Task: estimate the DFT-HSE06 result for Lu2Ge2O5 [P-3m1] (on the lattice of Sc2Ge2O5).
Answer: absorption edge at α = 10 μm⁻¹ 1.672 eV, reflectance at 589 nm 21.62 %, refractive index at 589 nm 2.641, extinction coefficient at 589 nm 0.469, refractive index at 193 nm 2.547 and extinction coefficient at 193 nm 1.820

Q: What does GW (G0W0 from PBE) give for ZnHF [#31] (on the lattice of MgHF)?
A: The absorption edge at α = 10 μm⁻¹ is 4.706 eV, the reflectance at 589 nm is 9.958 %, the refractive index at 589 nm is 1.922, the extinction coefficient at 589 nm is 0.000, the refractive index at 193 nm is 1.391 and the extinction coefficient at 193 nm is 0.880.